Computed values

(001) monoclinic Zr₃CoBi surface [P2₁/m, #11], film 13.9 angstroms in thickness by HSEsol => DOS within ~0.2 eV of EF 0.677 states/eV per atom
Mg3Ir2PtIn3 [P-62m], (10-10) surface, 19.7 Å film by PBEsol => DOS within ~0.2 eV of EF 0.414 states/eV per atom
α-SrSiO₃, K substituting for Sr (KSr) (site 2 of 2), 1-in-6 replacement by SevenNet-0+D3(BJ) (machine-learned potential) => ΔE_sub 4.63 eV
Ti4NiGaN2 [P-6m2], (11-20) surface, 4.4 Å film by LDA => electron work function 3.67 eV
rhombohedral Ag₅Al₂ [R3̄m, #166] by optB88-vdW => DOS within ~0.2 eV of EF 0.278 states/eV per atom
(100) tetragonal NbMoN surface [P4/nmm, #129], film 9.2 angstroms in thickness by HSE06 (remark: doubtful: it includes the strain energy of another functional's geometry) => E_surf 3.33 J/m2
orthorhombic UScS₃ [Cmcm, #63], Sb substituting for S (SbS) (site 1 of 2), 16.7% Sb doping by HSE06 => net magnetic moment of the simulation cell (spin only) 4.782 μB, highest spin moment of any atom 2.288 μB
Ni₄ZnO₅, (001)-oriented film, approx. thickness: 7 Å, orientation: {110} (parent cubic basis), substitution: Fe for outermost Ni by HSE06 => magnetic moment per atom 1.20 Bohr magnetons per atom
Pt4Ag2Se3S3 [P3m1] by PBEsol => G_VRH 24.02 GPa, isotropic Young's modulus in the Voigt–Reuss–Hill (VRH) scheme 64.94 GPa, max. Γ phonon freq. (computed cell) 338.9 cm^-1, ΔE_mix vs. P3̄m1 Pt₂AgSe₃ and P3̄m1 Pt₂AgS₃ 7.380 meV per atom, ν (Hill average) 0.352, vL (polycrystal) 3.288 km s⁻¹
Fr2TlAlF6 [Fm-3m] by PBEsol (remark: without LO-TO splitting) => highest Γ-point phonon frequency 517 cm^-1
(101̄1) rhombohedral Ti₂V₂W₃ surface [R3̄m, #166], film 11.2 angstroms in thickness by PBEsol => E_surf 2.90 J/m2
monoclinic SnS [P2₁/m, #11] by rev-vdW-DF2 => a 4.087 Å, b 4.098 Å, c-axis length 6.120 Å, density 5.185 g/cm³, mean distance to the closest neighbouring atom 2.601 Å, average distance d_avg from S to the 5 nearest atoms 2.846 Å [experimental value: SnS (Pnma): density 5.08 g/cm³ (288 to 298 K)]
CuFeCoGe2 [Pmma] by PBEsol => mean atomic volume 12.4 A^3/atom
1T-VSe₂, La substituting for vanadium (La_V), 1-in-9 replacement by HSEsol => net magnetic moment of the simulation cell (spin only) 8.345 μB, highest spin moment of any atom 1.709 μB
tetragonal Y₂Rh₅As₂ [P4/mmm, #123], Ni substituting for Rh (NiRh) (14-fold site), 1-in-20 replacement by r2SCAN => a 4.192 Å, c-axis length 8.733 Å, avg. dopant–NN distance (14 neighbors) 2.941 Å, relative change in volume per atom -0.263 %
Rb2TiBr4Cl2 [I4/mmm] by r2SCAN => ΔEf -1.93 eV atom⁻¹
orthorhombic LuScMn₄C₄ [F222, #22] by MACE-MPA-0 (machine-learned potential) (remark: doubtful: the cell and its end members may not have kept one structure) => ΔE_mix vs. Fddd ScMn₂C₂ and Fddd LuMn₂C₂ 5.178 meV per atom
Pt9NiSi5 [I-4m2], neutral H interstitial, 30-atom cell, from the pure elements by PET-OMat-S (machine-learned potential) => E_f 1.35 eV
(100) tetragonal NaAg₂Cl₃ surface [I4/mmm, #139], film 3.9 angstroms in thickness by HSE06 => computed band gap 3.71 eV
(110) tetragonal Rh₈Ni surface [I4/mmm, #139], film 5.6 angstroms in thickness by PBEsol => DOS within ~0.2 eV of EF 1.620 states/eV per atom
monoclinic Ba₂SrTaO₆ [C2/m, #12] by SevenNet-0 (machine-learned potential) => bulk modulus B 85 GPa
(010) monoclinic V₂Se₃ surface [Cm, #8], film 5.2 angstroms in thickness by MACE-MPA-0 (machine-learned potential) => E_surf 0.23 J/m2
tetragonal FePt₃ [P4/mmm, #123], Cr substituting for Fe (CrFe), 1-in-8 replacement by PBEsol => DOS within ~0.4 eV of EF 0.983 states/eV per atom, DOS spin polarization near EF -10.83 %, net magnetic moment of the simulation cell (spin only) 2.122 μB, highest spin moment of any atom 3.300 μB
hexagonal Bi₂Si₃O₉ [P6₃/m, #176], vanadium substituting for Bi, 1-in-4 replacement by PBEsol+U => net magnetic moment of the simulation cell (spin only) 2 μB, highest spin moment of any atom 1.910 μB